Computed values

Ac2IrO6 [P21/c, monoclinic] by r2SCAN shifted to the HSE06 gap -> refractive index at 589 nm (at 26° from c) 2.64, refractive index at 589 nm (along b) 2.84, refractive index at 589 nm (at 59° from a) 3.08
Cu3GeF8 [C222, orthorhombic] by r2SCAN -> density 4.27 g/cm³
ScZn2Si [P4/mmm, tetragonal] by r2SCAN -> unscreened plasma energy of free electrons 5.96 eV, least unscreened plasma energy over polarisations 5.19 eV, lowest plasmon 15.47 eV, sunlight absorbed by an opaque piece 38 %, daylight through a 10 nm film 13 %, width of hyperbolic range 0.00 eV
MnNi3 [R-3m, rhombohedral] by r2SCAN -> states at the Fermi level 0.65 per eV per atom
NaMo2(PO4)3 [C2, monoclinic] by r2SCAN+U -> mean electron effective mass 6.00 electron masses
Mn3NiRh2As3 [Amm2, orthorhombic] by r2SCAN -> mean Bader charge (Mn) 0.95 e, mean Bader charge (Ni) -0.04 e, mean Bader charge (Rh) -0.46 e, mean Bader charge (As) -0.63 e
MnIrSb6 [C2/m, monoclinic] by r2SCAN+rVV10 -> electrons per atom (filled shells, Sb 5p) 3.3, band centre from the Fermi level (filled shells, Sb 5p) -3.43 eV
BaLaSn [I4/mmm] by r2SCAN -> mean Bader basin volume (Ba) 34.3 Å³, mean Bader basin volume (La) 32.2 Å³, mean Bader basin volume (Sn) 54.8 Å³
Tm2CdS4 thiospinel by r2SCAN -> electrons per atom (filled shells, Tm 5d) 1.8, electrons per atom (filled shells, Cd 4d) 10, band centre from the valence band top (filled shells, Cd 4d) -7.57 eV, electrons per atom (filled shells, S 3p) 4.9, band centre from the valence band top (filled shells, S 3p) -1.77 eV
Nb4NiInC2 [P-6m2, hexagonal] by r2SCAN -> states at the Fermi level 0.49 per eV per atom
VMoRh [P4/nmm] by r2SCAN -> field gradient Vzz (V) 0.57 ×10²¹ V/m², field gradient's asymmetry (V) 0.00, quadrupole coupling size (V) 0.721 MHz, highest NQR line (V) 0.154 MHz, field gradient Vzz (Mo) 2.64 ×10²¹ V/m², field gradient's asymmetry (Mo) 0.00
CaGa2P2 [R-3m, rhombohedral] by r2SCAN shifted to the HSE06 gap -> refractive index at 589 nm (across c) 3.63, refractive index at 589 nm (along c) 4.03